Simulation summary

At the PBEsol level, the (0 0 1) facet of monoclinic HfO2 (P2_1/c, No. 14) (10.3 Å thick film) shows an ionization energy of 7.1 eV. At the r2SCAN level, the (10-10) surface of LiSbTe2 (P-3m1) (14.8 Å film) shows an ionization energy of 5.1 eV. According to r2SCAN, the (111) surface of C (Fd-3m) (6.2 Å film, hydrogen-capped) has an ionization energy of 3.9 eV. According to HSE06+D4, the (11-20) surface of Hg2ZnS2Se (P3m1) (4.2 Å film) has an ionization energy of 6.3 eV. According to PBE, the (110) surface of zinc-blende InSb (F-43m) (14.1 Å film) has an ionization energy of 4.5 eV. Measurements on the (110) surface of InSb (F-43m) find an ionisation energy of 4.77 eV (single crystal, (110) face, photoelectric threshold). According to HSE06, the (11-20) surface of InGaAs2 (P3m1) (4.1 Å film) has an ionization energy of 5.8 eV. According to PBEsol, the (0 1 0) facet of rubidium silver hafnium telluride RbAgHfTe3 (P2_1/m, No. 11) (4.2 Å thick film) has an ionization energy of 5.2 eV. According to r²SCAN+D4, a sheet of Sb2SeTe2 (R-3m) (3 layers) (remark: doubtful) has an ionization energy of 4.6 eV. At the HSE06+D3(BJ) level, the (11-20) facet of TlAlPAs (P3m1, No. 156) (8.2 Å thick film) shows an ionization energy of 5.5 eV. According to HSE06@PBE, a sheet of Ga8Se5S3 (remark: doubtful) has an ionization energy of 6.4 eV. According to HSE06+D3(BJ), the (11-20) facet of InGaPAs (P3m1, No. 156) (8.1 Å thick film) has an ionization energy of 5.6 eV. At the PBE+D3 level, the (0001) facet of Si3As3N (P6_3/m, No. 176) (9.6 Å thick film) shows an ionization energy of 5.2 eV. According to LDA, the (100) surface of GaAlP2 (Pmn21) (5.8 Å film) has an ionization energy of 5.9 eV. At the LDA level, the (11-20) facet of lithium niobium sulfide LiNbS3 (R-3, No. 148) (6.1 Å thick film) shows an ionization energy of 6.5 eV. According to AM05, a (10-10) film of zinc oxide ZnO (approximately 8 Å thick) has an ionization energy of 5.9 eV. At the LDA level, a sheet of rhombohedral Bi2Se3 (R-3m, No. 166) (layer count 3) shows an ionization energy of 5.5 eV.